Compound, System, Method, Remark, Result
gas-phase reaction SiMe3(OH) → SiMe3 + OH, -, a collision-limit estimate on CCSD(T)//PBE0-D3(BJ), not checked against measurements, log10 of an upper bound on the high-pressure rate constant in s⁻¹ (200 °C) -42.3; log10 of an upper bound on the high-pressure rate constant in s⁻¹ (300 °C) -31.9; log10 of an upper bound on the high-pressure rate constant in s⁻¹ (400 °C) -24.5
the gas-phase reaction VBr → V + Br, -, a collision-limit estimate on ωB97M(2)//PBE0-D3(BJ), not checked against measurements; a ground state's spin is unsure, log10 of an upper bound on the high-pressure rate constant in s⁻¹ (200 °C) -24.8; log10 of an upper bound on the high-pressure rate constant in s⁻¹ (300 °C) -17.9; log10 of an upper bound on the high-pressure rate constant in s⁻¹ (400 °C) -13.1
gas-phase reaction Mo(NtBu)2(OH)2 → Mo(NtBu)2(OH) + OH, -, a collision-limit estimate on ωB97M-V//PBE0-D3(BJ), not checked against measurements, log10 of an upper bound on the high-pressure rate constant in s⁻¹ (200 °C) -27.2; log10 of an upper bound on the high-pressure rate constant in s⁻¹ (300 °C) -19.2; log10 of an upper bound on the high-pressure rate constant in s⁻¹ (400 °C) -13.5
gas-phase reaction Sn(CH2Ph)Cl3 → SnCl3 + CH2Ph, -, a collision-limit estimate on PBE0-D3(BJ), not checked against measurements, log10 of an upper bound on the high-pressure rate constant in s⁻¹ (200 °C) -5.1; log10 of an upper bound on the high-pressure rate constant in s⁻¹ (300 °C) -0.7; log10 of an upper bound on the high-pressure rate constant in s⁻¹ (400 °C) 2.3
the gas-phase reaction Mo(NMe2)6 → Mo(NMe2)5 + NMe2, -, a collision-limit estimate on r2SCAN-D4//PBE0-D3(BJ), not checked against measurements, log10 of an upper bound on the high-pressure rate constant in s⁻¹ (200 °C) 1.8; log10 of an upper bound on the high-pressure rate constant in s⁻¹ (300 °C) 5.3; log10 of an upper bound on the high-pressure rate constant in s⁻¹ (400 °C) 7.7
gas-phase reaction Pt(thd)2 → Pt(thd) + thd, "thd: 2,2,6,6-tetramethyl-3,5-heptanedionato", a collision-limit estimate on PBE0-D3(BJ), not checked against measurements, log10 of an upper bound on the high-pressure rate constant in s⁻¹ (200 °C) -28.8; log10 of an upper bound on the high-pressure rate constant in s⁻¹ (300 °C) -19.6; log10 of an upper bound on the high-pressure rate constant in s⁻¹ (400 °C) -13.1
gas-phase reaction W(CO)5(SMe2) → W(CO)5 + Me2S, -, a collision-limit estimate on CCSD(T)//PBE0-D3(BJ), not checked against measurements, log10 of an upper bound on the high-pressure rate constant in s⁻¹ (200 °C) 1.1; log10 of an upper bound on the high-pressure rate constant in s⁻¹ (300 °C) 4.1; log10 of an upper bound on the high-pressure rate constant in s⁻¹ (400 °C) 6.3
gas-phase reaction HfCl(OiPr)3 → Hf(OiPr)3 + Cl, -, a collision-limit estimate on r2SCAN-D4//PBE0-D3(BJ), not checked against measurements, log10 of an upper bound on the high-pressure rate constant in s⁻¹ (200 °C) -39.6; log10 of an upper bound on the high-pressure rate constant in s⁻¹ (300 °C) -29.6; log10 of an upper bound on the high-pressure rate constant in s⁻¹ (400 °C) -22.5
gas-phase reaction GaMe2Et → GaMeEt + Me, -, a collision-limit estimate on ωB97M(2)//PBE0-D3(BJ), not checked against measurements, log10 of an upper bound on the high-pressure rate constant in s⁻¹ (200 °C) -17.4; log10 of an upper bound on the high-pressure rate constant in s⁻¹ (300 °C) -11.2; log10 of an upper bound on the high-pressure rate constant in s⁻¹ (400 °C) -6.9
gas-phase reaction ZnCl2(OH2) → ZnCl2 + H2O, -, a collision-limit estimate on CCSD(T)//PBE0-D3(BJ), not checked against measurements, log10 of an upper bound on the high-pressure rate constant in s⁻¹ (200 °C) 9.1; log10 of an upper bound on the high-pressure rate constant in s⁻¹ (300 °C) 10.2; log10 of an upper bound on the high-pressure rate constant in s⁻¹ (400 °C) 10.9
gas-phase reaction BCl2Br → BClBr + Cl, -, a collision-limit estimate on PBE0-D3(BJ), not checked against measurements, log10 of an upper bound on the high-pressure rate constant in s⁻¹ (200 °C) -36.3; log10 of an upper bound on the high-pressure rate constant in s⁻¹ (300 °C) -27.0; log10 of an upper bound on the high-pressure rate constant in s⁻¹ (400 °C) -20.4
gas-phase reaction Li(C5Me5) → Li + C5Me5, -, a collision-limit estimate on ωB97M-V//PBE0-D3(BJ), not checked against measurements, log10 of an upper bound on the high-pressure rate constant in s⁻¹ (200 °C) -16.1; log10 of an upper bound on the high-pressure rate constant in s⁻¹ (300 °C) -10.1; log10 of an upper bound on the high-pressure rate constant in s⁻¹ (400 °C) -5.9
the gas-phase reaction MoCl4(NCMe)2 → MoCl4(NCMe) + MeCN, NCMe: acetonitrile, a collision-limit estimate on r2SCAN-D4//PBE0-D3(BJ), not checked against measurements, log10 of an upper bound on the high-pressure rate constant in s⁻¹ (200 °C) 11.4; log10 of an upper bound on the high-pressure rate constant in s⁻¹ (300 °C) 12.5
gas-phase reaction AlH2(NEtMe) → AlH2 + NEtMe, -, a collision-limit estimate on ωB97M(2)//PBE0-D3(BJ), not checked against measurements, log10 of an upper bound on the high-pressure rate constant in s⁻¹ (200 °C) -25.5; log10 of an upper bound on the high-pressure rate constant in s⁻¹ (300 °C) -17.8; log10 of an upper bound on the high-pressure rate constant in s⁻¹ (400 °C) -12.5
gas-phase reaction MgClI → MgCl + I, -, a collision-limit estimate on PBE0-D3(BJ), not checked against measurements, log10 of an upper bound on the high-pressure rate constant in s⁻¹ (200 °C) -19.1; log10 of an upper bound on the high-pressure rate constant in s⁻¹ (300 °C) -13.0; log10 of an upper bound on the high-pressure rate constant in s⁻¹ (400 °C) -8.6
gas-phase reaction Hf(nPr)(OMe)3 → Hf(OMe)3 + nPr, -, a collision-limit estimate on PBE0-D3(BJ), not checked against measurements, log10 of an upper bound on the high-pressure rate constant in s⁻¹ (200 °C) -10.5; log10 of an upper bound on the high-pressure rate constant in s⁻¹ (300 °C) -4.9; log10 of an upper bound on the high-pressure rate constant in s⁻¹ (400 °C) -0.9
the gas-phase reaction PMe2F → PMe2 + F, -, a collision-limit estimate on ωB97M-V//PBE0-D3(BJ), not checked against measurements, log10 of an upper bound on the high-pressure rate constant in s⁻¹ (200 °C) -38.5; log10 of an upper bound on the high-pressure rate constant in s⁻¹ (300 °C) -28.8; log10 of an upper bound on the high-pressure rate constant in s⁻¹ (400 °C) -22.0
gas-phase reaction Pb(NH2)4 → Pb(NH2)3 + NH2, -, a collision-limit estimate on ωB97M(2)//PBE0-D3(BJ), not checked against measurements, log10 of an upper bound on the high-pressure rate constant in s⁻¹ (200 °C) -5.1; log10 of an upper bound on the high-pressure rate constant in s⁻¹ (300 °C) -1.0; log10 of an upper bound on the high-pressure rate constant in s⁻¹ (400 °C) 1.8
gas-phase reaction ReO3Me → ReO2Me + O, -, a collision-limit estimate on ωB97M-V//PBE0-D3(BJ), not checked against measurements; a ground state's spin is unsure, log10 of an upper bound on the high-pressure rate constant in s⁻¹ (200 °C) -49.8; log10 of an upper bound on the high-pressure rate constant in s⁻¹ (300 °C) -38.0; log10 of an upper bound on the high-pressure rate constant in s⁻¹ (400 °C) -29.7
gas-phase reaction MoCl3(NMe2)2 → MoCl3(NMe2) + NMe2, -, a collision-limit estimate on ωB97M(2)//PBE0-D3(BJ), not checked against measurements, log10 of an upper bound on the high-pressure rate constant in s⁻¹ (200 °C) -3.6; log10 of an upper bound on the high-pressure rate constant in s⁻¹ (300 °C) 0.4; log10 of an upper bound on the high-pressure rate constant in s⁻¹ (400 °C) 3.2
gas-phase reaction SiMe3(OCH2CF3) → SiMe3 + OCH2CF3, -, a collision-limit estimate on ωB97M-V//PBE0-D3(BJ), not checked against measurements, log10 of an upper bound on the high-pressure rate constant in s⁻¹ (200 °C) -36.0; log10 of an upper bound on the high-pressure rate constant in s⁻¹ (300 °C) -26.2; log10 of an upper bound on the high-pressure rate constant in s⁻¹ (400 °C) -19.3
the gas-phase reaction Cu(hfac)(CO) → Cu(hfac) + CO, hfac: hexafluoroacetylacetonato, a collision-limit estimate on CCSD(T)//PBE0-D3(BJ), not checked against measurements, log10 of an upper bound on the high-pressure rate constant in s⁻¹ (200 °C) 0.9; log10 of an upper bound on the high-pressure rate constant in s⁻¹ (300 °C) 3.8; log10 of an upper bound on the high-pressure rate constant in s⁻¹ (400 °C) 5.9
gas-phase reaction HfCl3(NHEt) → HfCl3 + NHEt, -, a collision-limit estimate on PBE0-D3(BJ), not checked against measurements, log10 of an upper bound on the high-pressure rate constant in s⁻¹ (200 °C) -26.7; log10 of an upper bound on the high-pressure rate constant in s⁻¹ (300 °C) -18.8; log10 of an upper bound on the high-pressure rate constant in s⁻¹ (400 °C) -13.2
gas-phase reaction ReBr(CO)5 → Re(CO)5 + Br, -, a collision-limit estimate on ωB97M-V//PBE0-D3(BJ), not checked against measurements, log10 of an upper bound on the high-pressure rate constant in s⁻¹ (200 °C) -17.0; log10 of an upper bound on the high-pressure rate constant in s⁻¹ (300 °C) -11.1; log10 of an upper bound on the high-pressure rate constant in s⁻¹ (400 °C) -6.9